First-principles data

When PtNi3Al4 (space group Pm) is calculated with DFT (PBE), the lowest optical phonon at the zone centre (negative if imaginary) is 102.1 cm⁻¹. We ran DFT (PBE) on an isolated sheet of ZrS2 (at the lattice parameters of TaS2) and found that its lowest optical phonon at the zone centre (negative if imaginary) is 127.8 cm⁻¹. When ordered KTa0.5Nb0.5O3 (space group P4/mmm) (uniaxial strain ε = +1.5% along [100]) is calculated with DFT-LDA, the lowest optical phonon at the zone centre (negative if imaginary) is -217.1 cm⁻¹. We ran DFT (PBE) on Mg3CdZn2S6 (space group P3m1) and found that its lowest optical phonon at the zone centre (negative if imaginary) is 31.20 cm⁻¹, its mean electronic relative permittivity is 4.943 and its long-wavelength refractive index (mean over directions) is 2.223. We ran DFT (PBE) on hexagonal WC (space group P-6m2) and found that its lowest optical phonon at the zone centre (negative if imaginary) is 578.3 cm⁻¹. We ran MACE-MPA-0 (machine-learned potential) on Sr2ZrSnO6 (space group P4/mmm) (at the lattice parameters of Ba2ZrSnO6) and found that its lowest optical phonon at the zone centre (negative if imaginary) is -134.6 cm⁻¹. We ran PET-OMAD-S (machine-learned potential) on CdBeSeTe (space group P3m1) and found that its lowest optical phonon at the zone centre (negative if imaginary) is 45.59 cm⁻¹. We ran PET-OMat-S (machine-learned potential) on TaW6Mo (space group R-3m) and found that its lowest optical phonon at the zone centre (negative if imaginary) is 121.5 cm⁻¹. We ran PBEsol+U on SnSiO4 (space group F-43m) and found that its lowest optical phonon at the zone centre (negative if imaginary) is -120.5 cm⁻¹. We ran SevenNet-0 (machine-learned potential) on Pb2OF5 (space group C2/m) and found that its lowest optical phonon at the zone centre (negative if imaginary) is 30.19 cm⁻¹. We ran WC on CuInNF (space group P3m1) and found that its lowest optical phonon at the zone centre (negative if imaginary) is -48.80 cm⁻¹. When Si2P2O (space group Cmc2_1) is calculated with SevenNet-0+D3(BJ) (machine-learned potential), the lowest optical phonon at the zone centre (negative if imaginary) is 87.32 cm⁻¹. We ran SevenNet-0 (machine-learned potential) on VMnFe4 (space group P6_3mc) and found that its lowest optical phonon at the zone centre (negative if imaginary) is 66.73 cm⁻¹. We ran DFT (PBEsol) on Ga3AsSb2 (space group I-4m2) and found that its lowest optical phonon at the zone centre (negative if imaginary) is 51.24 cm⁻¹. When ordered W0.5Mo0.5O3 (space group P4mm) is calculated with vdW-DF-cx, the lowest optical phonon at the zone centre (negative if imaginary) is -126.6 cm⁻¹. When ordered In0.25Ga0.75N (space group Pm) (uniaxial strain ε = +2% along [010]) is calculated with DFT (PBE), the lowest optical phonon at the zone centre (negative if imaginary) is 105.2 cm⁻¹. We ran PET-OMat-S (machine-learned potential) on V6SnSb (space group Pm-3) and found that its lowest optical phonon at the zone centre (negative if imaginary) is 93.82 cm⁻¹. We ran PET-MAD-S 1.6 (machine-learned potential) on Zn6InBi (space group R-3m) and found that its lowest optical phonon at the zone centre (negative if imaginary) is -41.77 cm⁻¹. We ran DFT-LDA on L10 AuCu (space group P4/mmm) (+1% equibiaxial strain in (001)) and found that its lowest optical phonon at the zone centre (negative if imaginary) is 152.8 cm⁻¹. We ran rigid-ion Morse (force field) on ordered Mg2Sn0.5Si0.5O4 (space group P3m1) and found that its lowest optical phonon at the zone centre (negative if imaginary) is -64.90 cm⁻¹. When a sheet of In3GaSe3S (+1.5% biaxial strain in its plane) is calculated with PET-OMAD-S (machine-learned potential), the lowest optical phonon at the zone centre (negative if imaginary) is 39.26 cm⁻¹. When L10 MnGa (space group P4/mmm) is calculated with DFT (PBEsol), the lowest optical phonon at the zone centre (negative if imaginary) is 197.7 cm⁻¹. We ran PET-OMat-S (machine-learned potential) on CoCu (space group Pmm2) and found that its lowest optical phonon at the zone centre (negative if imaginary) is 82.19 cm⁻¹. We ran r2SCAN meta-GGA on LaIrP (space group I4_1md) (-2.25% biaxial (110) strain at constant perpendicular cell length) and found that its lowest optical phonon at the zone centre (negative if imaginary) is 85.03 cm⁻¹. We ran DFT (PBE) on hcp Rh (space group P6_3/mmc) and found that its lowest optical phonon at the zone centre (negative if imaginary) is 147.8 cm⁻¹. We ran MACE-MPA-0 (machine-learned potential) on Mg2YPO6 (space group Cc) and found that its lowest optical phonon at the zone centre (negative if imaginary) is 92.47 cm⁻¹. When ordered NaTa0.5Nb0.5O3 (space group R3) (-3% equibiaxial strain in (0001)) is calculated with DFT (PBE), the lowest optical phonon at the zone centre (negative if imaginary) is 110.8 cm⁻¹. We ran DFT-LDA on α-quartz SiO2 (space group P3_121) and found that its lowest optical phonon at the zone centre (negative if imaginary) is 128.9 cm⁻¹. When PtLiSi (space group F-43m) is calculated with DFT-LDA, the lowest optical phonon at the zone centre (negative if imaginary) is 267.5 cm⁻¹. We ran MACE-MPA-0 (machine-learned potential) on ScBa2TaO6 (space group Amm2) and found that its lowest optical phonon at the zone centre (negative if imaginary) is 84.51 cm⁻¹. When K6CSe (space group P-6m2) is calculated with PET-MAD-S 1.6 (machine-learned potential), the lowest optical phonon at the zone centre (negative if imaginary) is 14.58 cm⁻¹. We ran DFT (PBE) on NaLiSiH6 (space group F-43m) (remark: doubtful) and found that its lowest optical phonon at the zone centre (negative if imaginary) is -67.07 cm⁻¹.